Simulation summary

crystal & space group & system & method & result \\
\hline
Lu15GaO16Se8 & Cm & (40-3) surface & r²SCAN & surface energy γ 0.73 J/m^2 \\
Pd5Fe4 & I4/mmm & (100)-oriented surface & r²SCAN & work function 4.44 eV \\
Sc3Te & Cmcm & (010)-oriented surface & BEEF-vdW, on RPBE's structures & O adsorption energy (BEEF-vdW) -4.19 eV \\
Pd6Mn2B & P4/mmm & - & r²SCAN & total magnetic moment per atom 1.03 μB per atom \\
Mg3Se2S & Cc & Mo-on-Mg substitution (Mo_Mg) & the study of a defect (r2SCAN+rVV10, against HSE06's band edges) & defect formation energy E_f (EF at midgap, most favorable chemical potentials) 2.59 eV \\
Zn3Pt2Sm & P6/mmm & - & r²SCAN & average volume per atom 17.4 Å^3/atom \\
TbSeO3Br & Pnma & - & r2SCAN+rVV10 & enthalpy of formation -2.15 eV per atom \\
AgSn3Se4 & Cmmm & - & r2SCAN+rVV10 & theoretical density 6.55 g/cm³; decomposition energy (negative if stable) 37 meV/atom; cohesive energy (E_coh) 3.43 eV per atom; N(EF) 0.41 per eV per atom \\